Within binary-encounter-Bethe (BEB) theory on G0W0 levels//ωB97X-D3(BJ), gaseous SiMe2F(NHSiMe3) (name: fluorodimethyl(trimethylsilylamino)silane) (remark: not checked against measurements) is found to have a total cross section for ionization by electron impact at 10 eV of 0.0377 Å², a total cross section for ionization by electron impact at 12 eV of 0.554 Å², a total cross section for ionization by electron impact at 15 eV of 2.69 Å², a total cross section for ionization by electron impact at 20 eV of 8.53 Å², a total cross section for ionization by electron impact at 30 eV of 17.0 Å² and a total cross section for ionization by electron impact at 50 eV of 23.9 Å².
Within binary-encounter-Bethe (BEB) theory on G0W0 levels//ωB97X-D3(BJ), gaseous HfCl4(PMe3) (name: tetrachloro(trimethylphosphine)hafnium) (remark: not checked against measurements) is found to have a total cross section for ionization by electron impact at 10 eV of 0.0346 Å², a total cross section for ionization by electron impact at 12 eV of 0.634 Å², a total cross section for ionization by electron impact at 15 eV of 4.55 Å², a total cross section for ionization by electron impact at 20 eV of 12.2 Å², a total cross section for ionization by electron impact at 30 eV of 22.3 Å² and a total cross section for ionization by electron impact at 50 eV of 29.9 Å².
Within binary-encounter-Bethe (BEB) theory on G0W0 levels//ωB97X-D3(BJ), gaseous GeCl3(NiPr2) (name: trichloro(diisopropylamino)germane) (remark: not checked against measurements) is found to have a total cross section for ionization by electron impact at 10 eV of 0.138 Å², a total cross section for ionization by electron impact at 12 eV of 0.563 Å², a total cross section for ionization by electron impact at 15 eV of 3.88 Å², a total cross section for ionization by electron impact at 20 eV of 11.5 Å², a total cross section for ionization by electron impact at 30 eV of 22.4 Å² and a total cross section for ionization by electron impact at 50 eV of 31.0 Å².
Within binary-encounter-Bethe (BEB) theory on G0W0 levels//ωB97X-D3(BJ), gaseous MgF(NH2) (name: amidofluoromagnesium) (remark: not checked against measurements) is found to have a total cross section for ionization by electron impact at 10 eV of 0.0982 Å², a total cross section for ionization by electron impact at 12 eV of 0.391 Å², a total cross section for ionization by electron impact at 15 eV of 1.05 Å², a total cross section for ionization by electron impact at 20 eV of 2.52 Å², a total cross section for ionization by electron impact at 30 eV of 4.48 Å² and a total cross section for ionization by electron impact at 50 eV of 6.17 Å².
gaseous ZrH(NHMe)3 (name: hydridotris(methylamido)zirconium) was studied in binary-encounter-Bethe (BEB) theory on Hartree-Fock orbitals with an ωB97M-V threshold (remark: not checked against measurements), where its total cross section for ionization by electron impact at 10 eV equals 0.485 Å², its total cross section for ionization by electron impact at 12 eV equals 1.68 Å² and its total cross section for ionization by electron impact at 15 eV equals 3.75 Å².
Within binary-encounter-Bethe (BEB) theory on G0W0 levels//ωB97X-D3(BJ), gaseous AsCl2(hmds) (name: (bis(trimethylsilyl)amino)dichloroarsine) (remark: not checked against measurements) is found to have a total cross section for ionization by electron impact at 10 eV of 0.0842 Å², a total cross section for ionization by electron impact at 12 eV of 1.21 Å², a total cross section for ionization by electron impact at 15 eV of 5.52 Å², a total cross section for ionization by electron impact at 20 eV of 15.0 Å², a total cross section for ionization by electron impact at 30 eV of 27.8 Å² and a total cross section for ionization by electron impact at 50 eV of 37.3 Å².
gaseous SiH2I2 (name: diiodosilane) was studied in binary-encounter-Bethe (BEB) theory on G0W0 levels//ωB97X-D3(BJ) (remark: not checked against measurements), where its total cross section for ionization by electron impact at 10 eV equals 0.0311 Å², its total cross section for ionization by electron impact at 12 eV equals 1.44 Å², its total cross section for ionization by electron impact at 15 eV equals 4.27 Å², its total cross section for ionization by electron impact at 20 eV equals 8.20 Å², its total cross section for ionization by electron impact at 30 eV equals 12.7 Å² and its total cross section for ionization by electron impact at 50 eV equals 15.1 Å².
Within binary-encounter-Bethe (BEB) theory on Hartree-Fock orbitals with an ωB97M-V threshold, gaseous PCl2(NEtMe) (name: dichloro(ethylmethylamino)phosphine) (remark: not checked against measurements) is found to have a total cross section for ionization by electron impact at 10 eV of 0.101 Å².
gaseous IrBr (name: iridium monobromide) was studied in binary-encounter-Bethe (BEB) theory on Hartree-Fock orbitals with an ωB97M-V threshold (remark: not checked against measurements), where its total cross section for ionization by electron impact at 10 eV equals 0.177 Å² and its total cross section for ionization by electron impact at 12 eV equals 1.04 Å².
Within binary-encounter-Bethe (BEB) theory on G0W0 levels//ωB97X-D3(BJ), gaseous P(iPr)3 (name: triisopropylphosphine) (remark: not checked against measurements) is found to have a total cross section for ionization by electron impact at 10 eV of 0.518 Å², a total cross section for ionization by electron impact at 12 eV of 1.46 Å², a total cross section for ionization by electron impact at 15 eV of 4.73 Å², a total cross section for ionization by electron impact at 20 eV of 12.0 Å², a total cross section for ionization by electron impact at 30 eV of 22.3 Å² and a total cross section for ionization by electron impact at 50 eV of 30.1 Å².
Within binary-encounter-Bethe (BEB) theory on G0W0 levels//ωB97X-D3(BJ), gaseous SnCl3(OPh) (name: trichloro(phenoxo)tin) (remark: not checked against measurements) is found to have a total cross section for ionization by electron impact at 10 eV of 0.248 Å², a total cross section for ionization by electron impact at 12 eV of 0.935 Å², a total cross section for ionization by electron impact at 15 eV of 3.94 Å², a total cross section for ionization by electron impact at 20 eV of 10.4 Å², a total cross section for ionization by electron impact at 30 eV of 19.5 Å² and a total cross section for ionization by electron impact at 50 eV of 26.8 Å².
gaseous TeH(OtBu) (name: (tert-butoxo)hydridotellurium) was studied in binary-encounter-Bethe (BEB) theory on Hartree-Fock orbitals with an ωB97M-V threshold (remark: not checked against measurements), where its total cross section for ionization by electron impact at 10 eV equals 0.534 Å², its total cross section for ionization by electron impact at 12 eV equals 1.19 Å², its total cross section for ionization by electron impact at 15 eV equals 2.76 Å², its total cross section for ionization by electron impact at 20 eV equals 6.42 Å², its total cross section for ionization by electron impact at 30 eV equals 11.8 Å² and its total cross section for ionization by electron impact at 50 eV equals 16.1 Å².
Within binary-encounter-Bethe (BEB) theory on Hartree-Fock orbitals with an ωB97M-V threshold, gaseous RuH(hfac)(CO)2 (name: dicarbonyl(hexafluoroacetylacetonato)hydridoruthenium) (remark: not checked against measurements) is found to have a total cross section for ionization by electron impact at 10 eV of 0.0681 Å², a total cross section for ionization by electron impact at 12 eV of 0.342 Å², a total cross section for ionization by electron impact at 15 eV of 1.40 Å², a total cross section for ionization by electron impact at 20 eV of 4.09 Å², a total cross section for ionization by electron impact at 30 eV of 11.4 Å² and a total cross section for ionization by electron impact at 50 eV of 19.6 Å².
Within binary-encounter-Bethe (BEB) theory on G0W0 levels//ωB97X-D3(BJ), gaseous Sn(NH2)4 (name: tetraamidotin) (remark: not checked against measurements) is found to have a total cross section for ionization by electron impact at 10 eV of 0.147 Å², a total cross section for ionization by electron impact at 12 eV of 0.996 Å², a total cross section for ionization by electron impact at 15 eV of 2.74 Å², a total cross section for ionization by electron impact at 20 eV of 6.03 Å², a total cross section for ionization by electron impact at 30 eV of 10.7 Å² and a total cross section for ionization by electron impact at 50 eV of 14.5 Å².